Calculated properties

Crystal, Case, Functional, Remark, Mean energy of the lowest majority-spin Ce f level in the conduction band (above the valence band edge) [eV], Bottom of the lowest majority-spin Ce f level in the conduction band (above the valence band edge) [eV], Top of the lowest majority-spin Ce f level in the conduction band (above the valence band edge) [eV], Filling of the lowest majority-spin Ce f level in the conduction band [%], Share on Ce of the lowest majority-spin Ce f level in the conduction band [%]
"c-SrTiO3:Ce (Pm-3m) with Ce_Sr on 6.25% of Sr sites, 1.0×10²¹ cm⁻³", "periodic array of neutral dopants, at the undoped r2SCAN lattice, no spin-orbit coupling", DFT-r2SCAN, not checked against measurements; forms that distort the whole host were lower, 2.93, 2.91, 2.95, 0.0, 94